DFT results

PBE+D3(BJ) run on monoclinic HfSeS (C2/m, no. 12) finished: enthalpy of mixing ΔH_mix from the P3̄m1 end members HfS₂ and HfSe₂ = -0.039 meV atom⁻¹